Computed values

a-InGaZnO$_{4}$ at a low density of 4.75 g/cm³, Ga atom (with a share of the trapped electrons; neighbours O at 1.87, 1.88 and 1.89 Å; nearest metal In at 2.70 Å; 1.62 Å from the defect) at an O vacancy (charge 0; the missing O was bonded to 2 In and 1 Ga; nearest metals Ga at 1.6 Å, In at 1.8 Å, In at 2.4 Å, Ga at 3.4 Å and In at 3.6 Å) / r2SCAN ΔSCF (remark: not checked against measurements; a learned potential made the glass) / ΔBE(Ga 2p) relative to the Ga mean in the defect-free film: -0.22 eV
beta-Ga$_{2}$O$_{3}$, carbon in an interstitial position, charge +2, atom: Ga with 3 O at 1.81 to 1.85 Å and 1 C at 1.96 Å, 2.0 Å from the defect / HSE06 ΔSCF on r2SCAN geometries (remark: such values missed their lab check, which had only other elements) / Ga 2p binding energy shift with respect to the corresponding site in the pristine bulk: 0.70 eV / Ga 2p binding energy minus its site-averaged value in the defect-free lattice: 0.74 eV